formula, system, theory, remark, result
unsupported (011) nanosheet comprising 8 cationic layers of orthorhombic Pca21-Hf0.5Zr0.5O2, "polar axis c, Hf and Zr in alternate planes, 1×2 cell, with 1 × (OH⁻ added on the positive face and H⁺ added on the negative face) per 75 Å² cell", one-shot HSE06 on r2SCAN+rVV10 orbitals and geometries, not checked against measurements; sensitive to the arrangement of H; the k-mesh can miss a band edge, "electron affinity (from the bulk band edge, polarization's positive face) 1.57 eV; electron affinity (from the bulk band edge, polarization's negative face) 2.20 eV"
Pbcn HfO2 (100) slab in vacuum (5 cation layers), "indexed on a 4.9 × 5.7 × 5.2 Å cell, bare", r2SCAN+rVV10, not checked against measurements; the k-mesh can miss a band edge, "electron affinity (from the bulk band edge, mean of both faces) 2.76 eV"
"freestanding ZrO2 membrane with (101) faces and 2 cation layers, derived from the tetragonal P42/nmc polymorph", "indexed on a 3.6 × 3.6 × 5.2 Å cell, with 4 H2O taken up on each face per 45 Å² cell", r2SCAN+rVV10, not checked against measurements; sensitive to the arrangement of H; the k-mesh can miss a band edge, "electron affinity (from the bulk band edge, mean of both faces) 1.43 eV"
8-cation-layer free-standing (10-10) slab of hexagonal wurtzite ZnO (P63mc), bare, r2SCAN+rVV10, not checked against measurements; the k-mesh can miss a band edge, "electron affinity (from the bulk band edge, mean of both faces) 5.07 eV"
freestanding anatase-phase (I41/amd) TiO2 nanosheet with (110) faces and 4 cation layers, bare, r2SCAN+rVV10, not checked against measurements; the k-mesh can miss a band edge, "electron affinity (from the bulk band edge, mean of both faces) 4.58 eV"